Simulation summary

Calculations on a C atom (bonded to 2 H, C and Ga; C-C 1.52 Å, C-Ga 1.99 Å) of intact adsorbed GaEt3 on bare, unpassivated (110) NiAl (1.08 nm⁻² coverage) with PBEsol ΔSCF on r2SCAN+rVV10 geometries (remark: its lab check passed, but had no case like this; at best metastable, as a reacted form is lower) yield a core-level C 1s binding energy (from the Fermi level, calibrated to one measured line) of 283.65 eV. With PBEsol ΔSCF on r2SCAN+rVV10 geometries, we obtain for a C atom (bonded to 3 H and C) of intact adsorbed acetic acid on amorphous Al₂O₃ with a surface OH density of 7.2 nm⁻² (0.90 nm⁻² coverage) (remark: one small patch, and a learned potential made the glass; the surface is metastable, as it has a lower form) a core-level C 1s binding energy (from the vacuum level of the adsorbate-free surface, calibrated to one measured line) of 291.12 eV. Calculations on a C atom (in a molecule with no bond to the surface; bonded to 2 H, N and C; one of 2 alike) of intact adsorbed trimethyl(pyrrolidino)silane on (101) face of alpha-cristobalite SiO₂ carrying 4.9 hydroxyls per square nanometre as single silanols (0.61 nm⁻² coverage) with r2SCAN ΔSCF on r2SCAN+rVV10 geometries (remark: its lab check passed, but had no case like this) yield a core-level C 1s binding energy (from the vacuum level of the adsorbate-free surface, calibrated to one measured line) of 291.21 eV. With RPBE ΔSCF on r2SCAN+rVV10 geometries, we obtain for a C atom (in C2H6In; bonded to 3 H and In; one of 2 alike) of the adsorbed product of the step InMe3 → InMe2* + Me* on clean Rh(111) (1.01 nm⁻² coverage) (remark: its lab check passed, but had no case like this; the product may have lower forms) a core-level C 1s binding energy (from the Fermi level, calibrated to one measured line) of 282.89 eV. With r2SCAN ΔSCF on r2SCAN+rVV10 geometries, we obtain for a C atom (bonded to H, 2 C and Co, and to 2 Mo of the surface) of intact adsorbed CoCp2 on clean Mo(110) (0.89 nm⁻² coverage) (remark: its lab check passed, but had no case like this; partly dissociated, with a bond stretched by over 18%) a core-level C 1s binding energy (from the Fermi level, calibrated to one measured line) of 284.85 eV. Calculations on a C atom (in C5H7O2; bonded to 3 H and C; one of 2 alike) of reacted acetylacetone (enol) (split into C5H7O2 (on Ga) and H (on O)) on bare (010)-oriented β-Ga₂O₃ surface (0.73 nm⁻² coverage) with PBEsol ΔSCF on r2SCAN+rVV10 geometries (remark: its lab check passed, but had no case like this; the surface is metastable, as it has a lower form; other products may be lower) yield a core-level C 1s binding energy (from the vacuum level of the adsorbate-free surface, calibrated to one measured line) of 291.00 eV. With RPBE ΔSCF on r2SCAN+rVV10 geometries, we obtain for a C atom (in C2H5Ga; bonded to 3 H and C) of reacted GaEt3 (split into C2H5Ga (on Al and Ru) and 2 × C2H5 (on Ru)) on bare, unpassivated (110) RuAl (1.00 nm⁻² coverage) (remark: its lab check passed, but had no case like this; other products may be lower; the hole is probably overscreened in this small cell; a charge-transfer final state, so the main line may lie higher) a core-level C 1s binding energy (from the Fermi level, calibrated to one measured line) of 285.08 eV. With RPBE ΔSCF on r2SCAN+rVV10 geometries, we obtain for a C atom (bonded to 2 C and O, and to Ni of the surface) of intact adsorbed hexafluoroacetylacetone (enol) on NiSi(010) (clean surface, Pnma indexing, b = shortest axis) (0.89 nm⁻² coverage) (remark: its lab check passed, but had no case like this; the thin slab distorts; the surface is metastable, as it has a lower form) a core-level C 1s binding energy (from the Fermi level, calibrated to one measured line) of 286.13 eV. With PBEsol ΔSCF on r2SCAN+rVV10 geometries, we obtain for a C atom (bonded to 3 H and C; one of 2 alike) of intact adsorbed acetylacetone (enol) on clean monoclinic HfO₂(001) slab (0.95 nm⁻² coverage) (remark: its lab check passed, but had no case like this; the surface is metastable, as it has a lower form; at best metastable, as a reacted form is lower; a bond of the surface opens) a core-level C 1s binding energy (from the vacuum level of the adsorbate-free surface, calibrated to one measured line) of 290.10 eV. Calculations on a C atom (bonded to H and 2 C; one of 3 alike) of gaseous tris(acetylacetonato)rhodium (Rh(acac)3) (isolated, in vacuum) with RPBE ΔSCF on r2SCAN+rVV10 geometries (remark: its lab check passed, but lacked some of these elements) yield a core-level C 1s binding energy (from the vacuum level, calibrated to one measured line) of 289.10 eV and a core-level C 1s binding-energy shift (relative to C bonded to 4 H in gaseous CH4) of -1.74 eV. With r2SCAN ΔSCF on r2SCAN+rVV10 geometries, we obtain for a C atom (in C2H3O2; bonded to 3 H and C) of reacted acetic acid (split into C2H3O2 (on Ga) and H (on N)) on bare, unpassivated (10-10) GaN (1.01 nm⁻² coverage) (remark: its lab check passed, but had no case like this; other products may be lower) a core-level C 1s binding energy (from the vacuum level of the adsorbate-free surface, calibrated to one measured line) of 290.67 eV. With r2SCAN ΔSCF on r2SCAN+rVV10 geometries, we obtain for a C atom (in C2H5S; bonded to 3 H and C) of reacted EtSH (split into C2H5S (on N and Si) and H (on Si)) on bare (0001)-oriented β-Si₃N₄ surface (0.67 nm⁻² coverage) (remark: its lab check passed, but had no case like this; the surface is metastable, as it has a lower form; other products may be lower) a core-level C 1s binding energy (from the vacuum level of the adsorbate-free surface, calibrated to one measured line) of 290.77 eV. With PBEsol ΔSCF on r2SCAN+rVV10 geometries, we obtain for a C atom (in C3H7O; bonded to H, O and 2 C) of reacted acetone (turned into C3H7O (with H from the slab, on Si)) on Si₀.₅Ge₀.₅(100)-(2×1):H with one H per dimer atom (0.82 nm⁻² coverage) (remark: one random arrangement of the alloy; other products may be lower) a core-level C 1s binding energy (from the vacuum level of the adsorbate-free surface, calibrated to one measured line) of 290.91 eV. Calculations on a C atom (bonded to 3 H and Sb; one of 3 alike) of gaseous trimethylantimony (SbMe3) (isolated, in vacuum) with PBEsol ΔSCF on r2SCAN+rVV10 geometries (remark: its lab check passed, but lacked some of these elements) yield a core-level C 1s binding energy (from the vacuum level, calibrated to one measured line) of 289.86 eV and a core-level C 1s binding-energy shift (relative to C bonded to 4 H in gaseous CH4) of -0.98 eV. Calculations on a C atom (bonded to 3 H and C; one of 6 alike) of gaseous triisopropoxooxovanadium (VO(OiPr)3) (isolated, in vacuum) with RPBE ΔSCF on r2SCAN+rVV10 geometries (remark: its lab check passed, but lacked some of these elements) yield a core-level C 1s binding energy (from the vacuum level, calibrated to one measured line) of 290.25 eV and a core-level C 1s binding-energy shift (relative to C bonded to 4 H in gaseous CH4) of -0.59 eV. Calculations on a C atom (in C10H10Hf; bonded to H and 2 C, and to 2 W of the surface; one of 2 alike) of reacted HfCp2Me2 (split into C10H10Hf (on W) and 2 × CH3 (on W)) on clean W(110) (0.88 nm⁻² coverage) with r2SCAN ΔSCF on r2SCAN+rVV10 geometries (remark: its lab check passed, but had no case like this; other products may be lower) yield a core-level C 1s binding energy (from the Fermi level, calibrated to one measured line) of 284.51 eV. With PBEsol ΔSCF on r2SCAN+rVV10 geometries, we obtain for a C atom (bonded to 4 C) of gaseous neopentane (isolated, in vacuum) a core-level C 1s binding energy (from the vacuum level, calibrated to one measured line) of 290.85 eV and a core-level C 1s binding-energy shift (relative to C bonded to 4 H in gaseous CH4) of 0.01 eV. With HSE06 ΔSCF on r2SCAN+rVV10 geometries, we obtain for a C atom (bonded to H and 2 O, and to O of the surface) of intact adsorbed HCOOH on clean monoclinic ZrO₂(-111) slab (0.75 nm⁻² coverage) (remark: its lab check passed, but had no case like this; at best metastable, as a reacted form is lower) a core-level C 1s binding energy (from the vacuum level of the adsorbate-free surface, calibrated to one measured line) of 294.62 eV. Calculations on a C atom (bonded to 3 H and N; one of 8 alike) of intact adsorbed Sn(NMe2)4 on adsorbate-free CoSi₂(111) cut to expose an intact Si-Co-Si sandwich layer (0.91 nm⁻² coverage) with RPBE ΔSCF on r2SCAN+rVV10 geometries (remark: its lab check passed, but had no case like this; partly dissociated, with a bond stretched by over 18%; at best metastable, as a reacted form is lower) yield a core-level C 1s binding energy (from the Fermi level, calibrated to one measured line) of 285.34 eV. With PBEsol ΔSCF on r2SCAN+rVV10 geometries, we obtain for a C atom (bonded to 3 H and N; one of 3 alike) of intact adsorbed NMe3 on bare (100)-oriented silicon surface with asymmetric dimers in a primitive (2×2) pattern (0.85 nm⁻² coverage) a core-level C 1s binding energy (from the vacuum level of the adsorbate-free surface, calibrated to one measured line) of 291.14 eV. Calculations on a C atom (in CH3; bonded to 3 H, and to 3 Ru of the surface) of reacted AlHMe2 (split into CH4Al (on O and Ru) and CH3 (on Ru)) on Ru(0001), with a quarter layer of O in hcp hollows (2×2) (coverage 0.99 per nm²) with PBEsol ΔSCF on r2SCAN+rVV10 geometries (remark: its lab check passed, but had no case like this; other products may be lower) yield a core-level C 1s binding energy (from the Fermi level, calibrated to one measured line) of 284.04 eV. Calculations on a C atom (bonded to 3 H and N; one of 2 alike) of intact adsorbed SiMe3(NMe2) on bare, unpassivated (100) MgO (0.71 nm⁻² coverage) with r2SCAN ΔSCF on r2SCAN+rVV10 geometries (remark: its lab check passed, but had no case like this) yield a core-level C 1s binding energy (from the vacuum level of the adsorbate-free surface, calibrated to one measured line) of 290.60 eV. Calculations on a C atom (bonded to 2 O and C, and to Ir of the surface) of intact adsorbed CF3COOH on clean Ir(111) (0.98 nm⁻² coverage) with PBEsol ΔSCF on r2SCAN+rVV10 geometries (remark: its lab check passed, but had no case like this) yield a core-level C 1s binding energy (from the Fermi level, calibrated to one measured line) of 286.55 eV. Calculations on a C atom (in C5H7O; bonded to 3 H and C; one of 2 alike) of reacted acetylacetone (enol) (split into C5H7O (on Ta) and OH (on Ta)) on bare, distorted (100) surface of cubic TaN (0.65 nm⁻² coverage) with PBEsol ΔSCF on r2SCAN+rVV10 geometries (remark: its lab check passed, but had no case like this; the thin slab distorts; the surface is metastable, as it has a lower form; the slab is probably too thin, so it may be 0.4 eV off; other products may be lower) yield a core-level C 1s binding energy (from the Fermi level, calibrated to one measured line) of 284.71 eV.